Simulation summary

cubic Ba₂PtTe [Fm3̄m, #225]
functional: r2SCAN+rVV10
formation enthalpy: -1.28 eV per atom

hexagonal molybdic anhydride (MoO₃) [P6₃/m, #176], (123̄0) surface
functional: r²SCAN
surface energy: 0.28 J m⁻²

hexagonal LiZnGa [P6₃/mmc, #194], (101̄2) surface
functional: r²SCAN
work function φ: 3.91 eV

orthorhombic Li₂H [Pbcn, #60]
functional: r2SCAN+rVV10
lowest of the three principal plasma energies: 3.21 eV
E_p,mid/E_p,max of the three principal plasma energies: 0.98
fraction of incident solar radiation absorbed by a flat surface: 46 %
visible light transmission (VLT) at 10 nm film thickness: 79 %
LSPR quality factor −ε′/ε″ (λ = 1550 nm): 2.64
reflectance at 1550 nm: 82 %

Ca2MnO4 [I41/acd]
functional: r2SCAN+U
K_0: 156 GPa

tetragonal ZrTa₂N [P4/nmm, #129]
functional: the bands' velocities (r2SCAN, with PBEsol's spin-orbit correction)
ħω_p (r2SCAN, incl. any SOC correction): 4.22 eV

tetragonal RbMn₈As₄Te₂ [I4/mmm, #139]
functional: r²SCAN
elastic shear modulus: 14 GPa
elastic modulus (E): 36 GPa

ScAg8As [Cmcm]
functional: r²SCAN
magnetic moment: 0.00 μ_B/atom

cubic Nb₆InSb [Pm3̄, #200]
functional: GGA-PBEsol
computed energy gap: 0.00 eV

RbMnZrF7 [C2/m]
functional: r2SCAN+U+rVV10
crystal density: 4.09 g cm⁻³

orthorhombic lithium lutetium orthosilicate (LiLuSiO₄) [Pnma, #62]
functional: r2SCANh
computed energy gap: 6.39 eV

Al2BiAs [I-42d]
functional: AMSET without the carriers' screening of phonons (r2SCAN's bands fitted to HSE06's, with spin-orbit coupling)
μ_h (p = 10¹⁹ cm⁻³, 600 K, AMSET): 63 cm² V⁻¹ s⁻¹

triclinic SbNOF₆ [P1, #1], (11̄0) surface
functional: r2SCAN+rVV10
surface energy: 0.22 J m⁻²

rhombohedral Mg₂HfB₆ [R3̄m, #166]
functional: r²SCAN
formation enthalpy: -0.43 eV per atom

cubic CdIr₂O₄ [Fd3̄m, #227]
functional: HSE
computed energy gap: 1.40 eV

chalcopyrite-ordered Ga₂SbAs
functional: HSE
computed direct gap E_g^dir: 1.07 eV
experimental value: GaAs0.5Sb0.5 (alloy, F-43m): band gap 0.81 eV